Simulation summary

We ran PET-OMat-S (machine-learned potential) on α-quartz SiO2 (space group P3221) (+1% biaxial strain in the (0001) plane, other dimensions held) and found that its strain-induced change in total energy is 0.760 meV per atom and its mean biaxial stress (tension positive) is 0.929 GPa. We ran GGA-PBEsol on rhombohedral InGa3P4 (space group R3m, No. 160) (+3% biaxial strain in the (0001) plane) and found that its perpendicular strain ε⊥ along the (0001) normal is -1.390 %.